Calculated properties

compound; space group; case; theory; work function [eV]
Y4PdCu2Zn; R-3m; (11-20) surface, 9.8 Å film; GGA-PBEsol; 3.33
Ca2Mg3Ag; P63/mmc; (10-10) surface, 15.8 Å film; r²SCAN; 3.15
Pt8Te; I4/mmm; (001) surface plane, 5.9 Å film; GGA-PBEsol; 5.50
Y3Ru2Ge4; C2/m; (010) surface plane, 8.6 Å film; vdW-DF; 3.59
Mg2ScCu; I4/mmm; (100) surface plane, 6.7 Å film; GGA-PBEsol; 3.49
CoMoAs2; P63/mmc; (10-10) surface, 8.9 Å film; r2SCAN+rVV10; 4.90
Y6AuAg5; P2/m; (001) surface plane, 15.2 Å film; HSE; 3.36
Mg2Pt4Pd2B; I4/mmm; (101) surface plane, 9.3 Å film; r²SCAN; 5.00
NbNi2Sn; Fm-3m; (110) surface, 10.8 Å film; r2SCAN+rVV10; 4.69
NiFe; -; (110) thin film, about 9 Å thick ({100} on the underlying cubic axes); r²SCAN; 4.61
GdCu2Ge2; I4/mmm; (100) surface plane, 4.0 Å film; HSE03; 4.26
Mo2GaB; P63/mmc; (11-20) surface plane, 6.2 Å film; r²SCAN; 4.07
KAgF3; Pnma; (100) surface, 9.2 Å film; AM05; 6.20
ZrPo; P63/mmc; (10-10) surface plane, 9.8 Å film; r2SCAN+SOC; 3.63
Au3Cu; Pmmm; (110) surface plane, 8.1 Å film; MS-PBEl; 4.93
Ag7In3; C2/m; (110) surface plane, 8.1 Å film; GGA-PBEsol; 4.34
Y4RhNi; C2/c; (001) surface plane, 7.6 Å film; SOGGA; 3.24
In6GaBi2; C2/m; (110) surface, 9.3 Å film; LDA; 4.13
BaNi2Si; -; (100) thin film, about 10 Å thick, with Ca for the outermost Ba; r²SCAN; 3.61
Mg3Ir2Ag; P4/mmm; (110) surface plane, 4.5 Å film; optB88-vdW; 3.68
Rb3O4F; I4/mmm; (100) surface plane, 8.1 Å film; GGA-PBEsol; 3.59
Ag3SiTe4; Pmn21; (110) surface plane, 11.3 Å film; r²SCAN; 5.26
FeRh2Al3; P4/mmm; (110) surface plane, 4.1 Å film; HISS; 4.67
Mg3LaY2Ir3; Amm2; (010) surface plane, 6.3 Å film; mBEEF; 3.25